At the MACE-MPA-0 (machine-learned potential) level, MoCo3Ge4 [R3] shows a min. optical phonon freq. at Γ (imag. as negative) of 105.3 cm⁻¹. According to GGA-PBEsol, Ba2ZrTiO6 [P4/mmm] (-2% uniaxial strain along [001]) has a ΔE vs. the undeformed cell of 5.218 meV atom⁻¹ and a uniaxial stress σ (positive in tension) of -6.075 GPa.